Computed values

1. Cd3MgS2Te2 [P3m1, No. 156]: MACE-MPA-0 (machine-learned potential) frequency of the lowest Γ-point optical mode (negative values denote imaginary frequencies) 28.20 cm⁻¹
2. nickel boride (Ni2B) [I4/mcm, No. 140], at a pressure of 1.5 GPa: MS-PBEl density of electronic states g(E) within roughly 0.2 eV on either side of the Fermi level 0.588 states/eV per atom
3. Au-Cu-Ag compound AuCuAg [P3m1, No. 156]: r2SCAN-L average volume per atom 16.1 A^3/atom
4. SbBr3 [P-1]: evGW0@r2SCAN calculated direct gap E_g,dir 3.403 eV
5. Mg-Hf-Ir-Tl compound MgHfIrTl [F-43m, No. 216]: DFT-r2SCAN average volume per atom 18.1 A^3/atom
6. orthorhombic Bi2SiO5 [Cmc21, No. 36]: DFT-r2SCAN (remark: without LO-TO splitting) ω_max(Γ) 1032 cm⁻¹
7. barium silver phosphide (BaAgP) [P-6m2, No. 187], under uniaxial strain of -4.5% in the [0001] direction: WC calculated energy band gap 0.00 eV
8. TiGeO4 [I-4m2, No. 119], -3.6% biaxial strain parallel to (110), zero out-of-plane strain: SG4 total energy per atom referenced to zero strain 40.81 meV per atom, average in-plane normal stress (+ tensile, − compressive) -17.18 GPa
9. YScAg4 [C2/m], +0.5% biaxial strain in the (010) plane: DFT-HSE06 density of electronic states g(E) within roughly 0.2 eV on either side of the Fermi level 0.338 states/eV per atom, total energy per atom referenced to zero strain 0.289 meV per atom, average in-plane normal stress (+ tensile, − compressive) 0.506 GPa
10. Cr-Mo-Ir-Zn compound CrMo2Ir6Zn3 [Cmmm, No. 65]: DFT-r2SCAN density of electronic states g(E) within roughly 0.4 eV on either side of the Fermi level 0.535 states/eV per atom, ω_max(Γ) of the simulation cell 261.8 cm⁻¹, excess enthalpy over a mechanical mixture of P4/mmm MoIr2Zn and P4/mmm CrIr2Zn 6.971 meV per atom
11. SnGaAlMgAs4 [I-4, No. 82], at a pressure of 3 GPa: DFT-PBEsol average volume per atom 23.9 A^3/atom
12. CuFr5O2Po [P4/mmm, No. 123]: DFT-PBEsol formation enthalpy -0.94 eV/atom